N5O2Zr5(1 0 1) (C2/m) by r2SCAN meta-GGA → E_surf 1.36 J/m^2
YTi3N4 (Pm-3m) by r2SCAN+rVV10 → density 5.58 g/cm^3, energy above the convex hull of competing phases 253 meV per atom, cohesive energy per atom 6.56 eV per atom, DOS at the Fermi level 0.43 per eV per atom
Sc-Pd-Cu compound Sc3PdCu8 (P3m1) by r2SCAN meta-GGA → density 7.35 g/cm^3, energy above the convex hull of competing phases 22 meV per atom, cohesive energy per atom 4.24 eV per atom, DOS at the Fermi level 0.62 per eV per atom
bismuth magnesium oxide (Bi2Mg4O9) (P-3c1), F interstitial defect (F_i) by r2SCAN meta-GGA → change in total magnetization of the cell upon insertion of one F atom 1 μ_B
Bi4Se3Te3 (R3m) by r2SCAN with spin-orbit coupling → overall single-axis fraction of the CBM spin texture (r2SCAN) 50 %, valley splitting Δv of the valence band edge at the r²SCAN level 0.000 meV
Ag3InGa2Se6 (I-4), interstitial P by r2SCAN+rVV10, against HSE06's band edges → depth of the donor charge transition level from the CBM 0.76 eV, acceptor level above the VBM 0.73 eV, distance of the deepest charge transition level from the closer band edge 0.54 eV
vanadium germanide (V5Ge3) (I4/mcm), (3 2 1) face by r2SCAN meta-GGA → work function φ 4.20 eV
As2Ge3P (C2/m) by r2SCAN meta-GGA → atomic volume 24.1 Å³/atom